CePuPt2As2 in P-3m1
functional: r²SCAN
magnetization M: 0.0 μB/atom

Hf2NbGe in P4/mmm
functional: r²SCAN
imaginary part of the dielectric constant due to interband transitions at 0.5 eV: 45
imaginary part of the dielectric constant due to interband transitions at 0.75 eV: 42
imaginary part of the dielectric constant due to interband transitions at 1 eV: 34
imaginary part of the dielectric constant due to interband transitions at 1.25 eV: 29
imaginary part of the dielectric constant due to interband transitions at 1.5 eV: 28
imaginary part of the dielectric constant due to interband transitions at 2 eV: 20

Cu6ZnIn in Pmm2
functional: r²SCAN
reflectivity at 450 nm: 51 %
reflectivity at 550 nm: 79 %
reflectivity at 633 nm: 90 %
reflectivity at 650 nm: 90 %

ferroelectric Sn₂P₂S₆
functional: r²SCAN
in-plane effective electron mass m*e,∥: 0.56 m_0
electron DOS mass mde: 1.6 m_0
300 K effective density of conduction-band states NC: 5.2e+19 cm⁻³
energy separation to the next conduction band: 0.22 eV
effective hole mass: 1.3 m_0
in-plane hole effective mass m*h,∥: 1.1 m_0